formula & system & functional & remark & result \\
\hline
CH2CH2OH on Mo(110) precovered with 1.7 ethylbenzene molecules per nm² & 1.75 nm² cell, PhEt: ethylbenzene & optB88-vdW//rev-vdW-DF2 & the same calculation in rev-vdW-DF2 missed its lab check on clean surfaces; the search may have missed a lower arrangement of the layer & reaction energy to form it from the gases CH4, H2O and H2 1.12 eV \\
ZrHI3 adsorbed on Al-terminated D023-ZrAl3(110) & - & r²SCAN+rVV10//rev-vdW-DF2 & the same calculation in rev-vdW-DF2 missed its lab check & E_f [reference phases: Zr(s), HI(g), H2(g)] -7.02 eV \\
adsorbed SiCl2I on Ni–Si-terminated NiSi(010) (lattice constants ordered b < a < c) & - & r²SCAN+rVV10//rev-vdW-DF2 & the same calculation in rev-vdW-DF2 missed its lab check & energy of formation from HCl(g), SiH4(g), HI(g) and H2(g) -3.86 eV \\
CHCHCCHC adsorbed on Al/Cu-terminated η2-CuAl(001) (axes b < c < a) & - & rev-vdW-DF2 & this method missed its lab check & formation energy w.r.t. CH4(g) + H2(g) 6.94 eV \\
CCCHCHCHCO adsorbed on the Ir(100) surface & - & RPBE//rev-vdW-DF2 & the same calculation in rev-vdW-DF2 missed its lab check & reaction energy to form it from the gases CH4, H2O and H2 8.05 eV \\
H interstitial near the amorphous Al2O3/bixbyite In2O3(001) interface & 2.1 Å into the amorphous Al2O3 from interface 1, bonded to 1 O at charge +1, bonded to 1 Al at charge -1, Fermi level at the VBM of bixbyite In2O3, against H2 molecules & r²SCAN & one site in one model; not checked against measurements & defect formation energy in charge state +1 -2.62 eV; defect formation energy in charge state -1 4.16 eV \\
AlH(hfac) adsorbed on Cu(111) & hfac: hexafluoroacetylacetonate & optB88-vdW//rev-vdW-DF2 & the same calculation in rev-vdW-DF2 missed its lab check & formation energy with Al(s), H2O(g), CH4(g), HF(g) and H2(g) as reference species 6.82 eV \\
substitutional Hf on the Si site near the interface of orthorhombic Hf0.5Zr0.5O2(100) on amorphous SiO2 & 1.2 Å into the amorphous SiO2 from interface 2, at a site bonded to 4 O, Fermi level at the VBM of orthorhombic Hf0.5Zr0.5O2, against hcp Hf and Si & HSE06 & one site in one model; a hybrid's energy for a metal is a doubtful reference; not checked against measurements & defect formation energy in charge state 0 -1.73 eV \\